Calculated properties

Trichloro(cyclopentadienyl)hafnium adsorbed on a full inhibitor layer of acetylacetone (enol) (bound by Hacac + OH* → C5H7O2* + H2O; 3.3 per nm²) on a-HfO2 with an OH site density of 6.7 sites/nm² (slab cell with a surface area of 1.19 nm²) was studied in transition-state theory on r2SCAN+rVV10 (remark: not checked against measurements; one patch of a glass that a learned potential made; with estimated vibrations), where its log10 of the rate constant of molecular desorption in s⁻¹ (150 °C) equals 12.2.

The reaction [C5H7O2]* + Ru(EtCp)(NC4H4) → EtCp* + [C5H7O2]Ru(NC4H4)* (Ru(EtCp)(NC4H4) = (ethylcyclopentadienyl)(pyrrolyl)ruthenium) at a full inhibitor layer of acetylacetone (enol) (bound by Hacac → C5H7O2* + ½ H2; 3.4 per nm²) on bare TiN(100) (1.78 nm² cell, gas at 10 Pa) was studied in transition-state theory on rev-vdW-DF2//r2SCAN+rVV10 (remark: not checked against measurements; from a constrained structure, not a true saddle; its electronic state is in doubt; with estimated vibrations), where its log10 of the rate constant of the reaction from the adsorbed state in s⁻¹ (250 °C) equals -53.9.

H2 adsorbed on a full inhibitor layer of butyltrihydroxysilane (bound by Si(nBu)(OH)3 → SiC4H11O3* + H*; 2.8 per nm²) on methylated amorphous SiO2 (a model of SiOCH), with 2.8 Si-CH3 and 1.4 OH per nm² (1.45 nm² cell) was studied in transition-state theory on r2SCAN+rVV10 (remark: this method missed its lab check on layers' densities and losses; one patch of a glass that a learned potential made; the slab may have a lower form), where its Arrhenius activation energy of molecular desorption (250 °C) equals 0.01 eV, its log10 of the prefactor of molecular desorption in s⁻¹ (250 °C) equals 12.4, its log10 of the rate constant of molecular desorption in s⁻¹ (150 °C) equals 12.3, its log10 of the rate constant of molecular desorption in s⁻¹ (250 °C) equals 12.3, its log10 of the rate constant of molecular desorption in s⁻¹ (350 °C) equals 12.3 and its log10 of the rate constant of molecular desorption in s⁻¹ (450 °C) equals 12.3.